compound; case; method; remark; nearest Al–F separation [angstrom]; average change in bond vectors far from the dopants [angstrom]
isolated slab with 6 metal-atom layers built from bulk P21/c HfO₂ in the (001) orientation; 2×1 cell, bare, 1 Al on Hf sites and 1 F on O sites per 53 Å² cell, dopants in the outermost cation layer; r2SCAN+rVV10; "not checked against measurements; includes a lasting rearrangement of the host"; 4.15; 0.01